tetragonal PbCa$_4$Te$_5$ (I4/mmm), (100) surface plane, 6.7 Å thick film by r2SCAN meta-GGA → surface energy γ 0.7 J/m2
scotlandite (lead sulphite), (010) surface plane, 10.6 Å thick film by DFT (PBEsol) → surface energy γ 0.4 J/m2
Hf3CoGe2 (Pnma), (001) surface, 15.4 Å film by PET-OMat-S (machine-learned potential) → surface energy γ 1.6 J/m2
BaAu4As2 (C2/m), (100) surface, 12.0 Å film by OFR2 (remark: doubtful: it includes the strain energy of another functional's geometry) → surface energy γ 0.6 J/m2
orthorhombic ZnIr$_6$Ti$_5$ (Immm), (001) surface plane, 12.3 Å thick film by HSE06 hybrid DFT (remark: doubtful: it includes the strain energy of another functional's geometry) → surface energy γ 2.7 J/m2
RhZn (Pm-3m), (110) surface, 18.9 Å film by r2SCAN+SOC → surface energy γ 1.9 J/m2
monoclinic CuIrCa$_4$ (C2/c), (001) surface plane, 5.3 Å thick film by r2SCAN+D3(BJ)-ATM+SOC (remark: doubtful: it includes the strain energy of another functional's geometry) → surface energy γ 0.6 J/m2
monoclinic Cu$_8$Pt$_2$Rh (C2/m), (100) surface plane, 12.7 Å thick film by MACE-MPA-0 (machine-learned potential) → surface energy γ 1.7 J/m2
rhombohedral Ir$_2$RuY$_4$ (R-3m), (10-11) surface plane, 8.1 Å thick film by HSE06 hybrid DFT (remark: doubtful: it includes the strain energy of another functional's geometry) → surface energy γ 1.4 J/m2
tetragonal NiCuLaGe$_2$ (P4/nmm), (100) surface plane, 4.2 Å thick film by DFT (PBEsol) → surface energy γ 1.3 J/m2
orthorhombic CrIn$_2$TeO$_8$ (Cmmm), (010) surface plane, 10.3 Å thick film by r2SCAN meta-GGA → surface energy γ 0.7 J/m2
tetragonal Zn$_2$RuTi$_3$ (P4/mmm), (101) surface plane, 8.8 Å thick film by MACE-MPA-0 (machine-learned potential) → surface energy γ 2.0 J/m2